DFT results

a-HfO2 between two TiN(001) contacts (5.2 extra O/nm²), N atom (bonded to 5 Ti at 2.12 to 2.18 Å and 1 La at 2.98 Å; bonded to the added La; in the electrode's outer plane) at La on Hf's site (2.9 Å into the amorphous HfO2 from the electrode's outer plane) in a stack by PBEsol ΔSCF on r²SCAN geometries (remark: atoms' shifts narrowly missed their lab check; one small model of the interface; the stack has a lower, rebuilt form; includes a wider rearrangement of the stack; atoms move off their sites) → N 1s binding energy shift with respect to the same atom without the defect -0.06 eV, initial-state term of ΔEB(N 1s) relative to the same atom in the defect-free model -0.08 eV, ΔEB^final(N 1s), screening term only, vs. the same atom without the defect 0.02 eV
amorphous InGaZnO4 with a low mass density of 5.24 g cm⁻³, Zn atom (bonded to 4 O; 2.41 Å from the defect) at interstitial H (charge -1; as a hydroxyl; nearest metals Zn at 2.4 Å, Zn at 2.4 Å, Ga at 2.6 Å, In at 2.9 Å and In at 3.5 Å) by HSE06 on r²SCAN geometries (remark: such values missed their lab check; a learned potential made the glass; it may ionize in a larger cell; metals trap two of the electrons, and in HSE06 such forms are almost never as stable as charge +1) → ⁶⁷Zn quadrupolar coupling constant C_Q 34.7 MHz
gas-phase reaction TiBr(NMe2)3 → Ti(NMe2)3 + Br by ωB97M-V//PBE0-D3(BJ) (remark: unsure, as CCSD(T) disagrees) → bond dissociation enthalpy, ΔH_298 393.0 kJ mol⁻¹, Gibbs free energy of reaction at 298 K and 1 bar 351 kJ mol⁻¹, Gibbs free energy of reaction at 500 K and 1 bar 321 kJ mol⁻¹, Gibbs free energy of reaction at 700 K and 1 bar 292 kJ mol⁻¹
H2O* + I* → HI* + OH* on Si-terminated TaSi2(10-12) by RPBE//rev-vdW-DF2 (remark: not checked against measurements; the surface itself rearranges) → reaction energy for separately adsorbed reactants and products 0.43 eV
gas-phase ion-pair formation e⁻ + SnH3(OMe) → SnH2(OMe)⁺ + H⁻ + e⁻ by r²SCAN-D4//ωB97X-D3(BJ) (remark: not checked against measurements) → thermodynamic energy threshold E_thr at 0 K 9.71 eV
gas-phase reaction MoO2Br2 + cyclo[NHSiH2NHSiH2] → MoO2(cyclo[NSiH2NHSiH2])Br + HBr, second reactant: a molecular model of a silazane ring of two Si; surface modeled: silicon nitride by ωB97X-D3(BJ) → length of the new molybdenum–nitrogen bond in the first reaction product 1.89 Å, Mayer bond order of the new Mo-N bond in the first product 1.00, partial atomic charge (Hirshfeld) on Mo in product 1 0.89 e, new H–Br bond length in the second product 1.42 Å, MBO(H–Br) for the new bond in the second product 0.99
monoclinic HfO2 (space group P21/c, monoclinic), pair made of an O monovacancy and substitutional Mg on the Hf site (VO–MgHf), charge -1, spin 1/2, on the O site with 3 Hf at a mean 2.08 Å, about C1 symmetry, nucleus: O with 3 Hf at 2.08 to 2.21 Å and 1 Mg at 2.33 Å, 4.43 Å from the atom with the most spin by r²SCAN on HSE06 geometries → ¹⁷O nuclear quadrupole coupling e²Qq/h 1.48 MHz, local spin population from Voronoi analysis 0.051 electrons
methylated amorphous SiO2 with 2.8 × 10¹⁴ Si-CH3/cm² and 1.4 × 10¹⁴ OH/cm² (SiOCH model), inhibitor layer of methanesulfonic acid (bound by MeSO3H + OH* → CH3SO3* + H2O), 1.45 nm² cell by ωB97M-V//r²SCAN+rVV10 (remark: r2SCAN+rVV10 missed its lab check on layers' densities and losses; another form might fill its gaps; one patch of a glass that a learned potential made; the slab may have a lower form) → reaction energy per added molecule from 0 to 0.7 per nm² -0.31 eV, reaction energy per added molecule from 0.7 to 1.4 per nm² 0.84 eV
reaction Ir(cod)* → Ir(cyclo[CH2CH2CHCHCH2CHCHCH])* + H* on Al/Ir-terminated IrAl(110), cod: 1,5-cyclooctadiene by optB88-vdW//rev-vdW-DF2 (remark: the same calculation in rev-vdW-DF2 missed its lab check) → activation barrier relative to the adsorbed reactant 1.17 eV
a Si dangling bond (backed by three C) near the interface of Al2O3 on 4H-SiC(0001), 0.9 Å into the 4H-SiC from interface 1, the Si face, (0001), of 4H-SiC against Al2O3 by TASK (remark: one site in one model; the same calculation in HSE06 failed its lab check) → spacing of the (q/q−1) and (q+1/q) charge transition levels, U_eff = ε(q/q−1) − ε(q+1/q), at q = 0 0.92 eV
an O vacancy with added H near the interface of amorphous HfO2 on amorphous InGaZnO4, 1.0 Å into the amorphous InGaZnO4 from interface 1 by r²SCAN (remark: one site in one model; one charge is only metastable; the passivant doesn't stay bonded at the defect; includes a wider rearrangement of the stack; the same calculation in HSE06 missed its lab check) → (+3/+2) charge transition level above the a-InGaZnO4 VBM 3.34 eV
wurtzite GaN alloyed with Li and Ta at 8.33% and 8.33% of the cation sites, respectively, stress-free, one quasi-random Ga40Li4Ta4N48 cell by r²SCAN+rVV10 → Bader charge of Ga (average) 1.66 e, Bader charge of Li (average) 0.88 e, Bader charge of Ta (average) 2.52 e, Bader charge of N (average) -1.67 e
clean GaN(0001) surface with gallium adatoms in a (2×2) arrangement, reaction N2H4(g) → N2H3* + H* (dissociative adsorption; N2H3 goes to the Ga rest atom and H to the Ga adatom) at an adatom and the nearest rest atom (bare Ga and bare Ga), 1.05 nm² cell by HSE06-D3(BJ)//r²SCAN+rVV10 (remark: r2SCAN+rVV10 missed its lab check on barriers) → Ea (relative to the adsorbed state) 1.22 eV, energy of the transition state above the separated reactants -0.68 eV, activation energy of the reverse reaction 0.67 eV
amorphous In2O3, In atom (bonded to 6 O at 2.06 to 2.37 Å), defect-free, quenched sample 2 by r²SCAN (remark: such values missed their lab check, which had only other elements; a learned potential made the glass) → indium-115 quadrupolar coupling C_Q 202 MHz, quadrupolar asymmetry 0.66
gaseous RhI(CO)3, name: tricarbonyliodorhodium by ωB97M-V//ωB97X-D3(BJ) → positive-ion energy change on relaxing from the neutral's geometry -0.14 eV, E(anion//anion) − E(anion//neutral) -0.44 eV
ordered In0.125Al0.875N (space group Cm, monoclinic), substitutional W on the Al site (WAl), an ordered alloy, on the 4b site with 4 N neighbours at a mean 1.90 Å by HSE06 → nearest-neighbor W-N distance (charge state 0) 2.00 Å, W dopant offset from the lattice site at q = 0 0.23 Å, nearest-neighbor W-N distance (charge state -1) 2.03 Å, W dopant offset from the lattice site at q = -1 0.27 Å
epitaxial Co film lattice-matched in plane to bare cubic TaN(100) by r²SCAN+rVV10 (remark: this method missed its lab check on wetting; depends on the slab's thickness, as the crystal is unstable; includes a change of the substrate itself; a soft, vacancy-free slab, unlike the real crystal; the slab's layers can slide, which moves energies by 0.2 eV) → Eb(1 ML) = (E_slab + N E_atom − EML/slab)/N 4.29 eV
Re7B3 (space group P63mc, hexagonal), r2SCAN structure by HSE06 → ballistic-limit conductance per cross-sectional area, current crossing the (0001) plane 0.498 ×10¹⁵ S/m², ballistic-limit conductance per cross-sectional area, current crossing the (10-10) plane 0.435 ×10¹⁵ S/m², ballistic-limit conductance per cross-sectional area, current crossing the (11-20) plane 0.431 ×10¹⁵ S/m², ballistic-limit conductance per cross-sectional area, current crossing the (10-11) plane 0.484 ×10¹⁵ S/m²
wurtzite ZnO alloyed with Mg at 50% of the cation sites, (0001) film at -1% biaxial strain, one quasi-random Zn24Mg24O48 cell, uniform polarization reversal through the layered hexagonal structure by GGA-PBEsol → spontaneous polarisation along c, taken as half the switched charge 85.1 μC cm⁻²
C (space group Fd-3m, cubic), substitutional S dopant (SC), in its lowest form at each charge by HSE06 → triply degenerate eigenvalue of the elastic dipole tensor (q = +2, EF = Ev, > 0 for dilatation of the crystal) 22.1 eV
a-GaZnO (Ga:Zn = 1:1), Zn atom (bonded to 4 O; 3.00 Å from the defect) at interstitial H (charge -1; as H on metal; nearest metals Zn at 1.6 Å, Ga at 2.6 Å, Zn at 2.6 Å, Zn at 3.0 Å and Ga at 3.1 Å) by r²SCAN (remark: such values missed their lab check; a learned potential made the glass; usually not the lowest form at this charge; the sign means little, as η is near 1) → ⁶⁷Zn quadrupolar coupling constant C_Q 15.3 MHz, quadrupolar asymmetry 0.91
Sb adatom on freestanding 1H-MoS2 (monolayer) with one Mo atom substituted by Nb by HSE06+rVV10 on r²SCAN+rVV10 geometries (remark: not checked against measurements; assumes that the spin changes freely) → cross-layer diffusion barrier starting at the landing site 6.13 eV
Σ33 (225) symmetric [1-10] tilt grain boundary in fcc copper by GGA-PBEsol (remark: not checked against measurements; the work of separation may be too high; may not be converged; may depend on the cell's size) → interfacial work of separation 3.28 J/m2
the gas-phase abstraction InF3 + H → InF2 + HF by PBE0-D3(BJ)//ωB97X-D3(BJ) (remark: the same calculation in ωB97M-V missed its lab check on activation energies) → enthalpy barrier at 298 K with respect to the free reactants on the doublet potential energy surface -8.9 kJ mol⁻¹